Computed values

crystal  symmetry  system  functional  distance between Au and its closest neighboring atom at the core, charge -2 [angstrom]  Löwdin atomic charge of Au at the dislocation core (defect charge state -2) [e]  core-centre distance of the minimum-energy site, charge -2 [angstrom]  excess Voronoi volume of its most stable site in the clean dislocation core, for charge state -2 [%]
cubic gallium arsenide (GaAs)  F-43m, No. 216  Au on Ga's site at the As core of the 90° Shockley partial, Burgers vector 1/6⟨112⟩, line along ⟨110⟩, glide plane (111), core structure: glide set, with the double-period reconstruction, one defect per 16.0 Å of line  DFT (r2SCAN)  2.49  0.61  0.8  3.0